underdense amorphous InGaZnO4 of density 4.75 g/cm³, O atom (bonded to 1 In and 2 Zn; to 1 In and 3 Zn without the defect; 1.69 Å from the defect) at interstitial H (charge -1; as a hydroxyl; nearest metals Ga at 2.4 Å, In at 2.5 Å, Zn at 2.7 Å, In at 2.9 Å and In at 3.0 Å) by DFT-r2SCAN (remark: not checked against measurements; a learned potential made the glass; metals trap two of the electrons, and in HSE06 such forms are almost never as stable as charge +1; without the cell's charged background, about 0.2 eV higher per unit of positive charge; with the core hole its sign may differ) → initial-state oxygen 1s core-electron binding energy minus its mean value in the film without defects -0.65 eV, initial-state chemical shift of the O 1s XPS binding energy from the same atom's defect-free value -1.05 eV